Computed values

## reaction Rh(acac)3* → Rh(CH3C(O)CC(CH3)O)(acac)2* + H* on Al/Rh-terminated RhAl(110), acac: acetylacetonate
harmonic transition-state theory on optB88-vdW//rev-vdW-DF2 results
remark: the same calculation in rev-vdW-DF2 missed its lab check on barriers; the surface itself rearranges; close to its periodic image, so may depend on the cell's size
log10 of the backward rate constant in s⁻¹ (300 °C, per site at unit coverages): -14.6

## reaction Mo((CH3)3CN)2Cl2* + AlH3* → Mo((CH3)3CN)2Cl* + AlH3Cl* on Mo(110)
harmonic transition-state theory on RPBE//rev-vdW-DF2 results
remark: a bond is so stretched that an adsorbate may be little more than its pieces; a lower path, on which other bonds change too, may exist; a lower minimum than the products' lies just after the saddle; the barrier may be far too high, as the path may not begin at the reactant's lowest pose
log10 of the backward rate constant in s⁻¹ (300 °C, per site at unit coverages): 3.0

## CHCHCHCC(ads) → C2H2(ads) + CHCC(ads) on NbSi2(10-12) with Si termination
harmonic transition-state theory on rev-vdW-DF2 results
remark: this method missed its lab check on barriers; the surface itself rearranges; the barrier may be far too high, as the path may not begin at the reactant's lowest pose
log10 of the backward rate constant in s⁻¹ (300 °C, per site at unit coverages): 0.9

## the reaction SiI3N(CH3)2* → N(CH3)2* + SiI3* on Si-terminated TiSi(210) (axes b < c < a)
harmonic transition-state theory on r2SCAN+rVV10//rev-vdW-DF2 results
remark: the same calculation in rev-vdW-DF2 missed its lab check on barriers; an adsorbate has partly split; only an estimate, as no saddle converged; further bonds break past the saddle
log10 of the backward rate constant in s⁻¹ (300 °C, per site at unit coverages): -3.7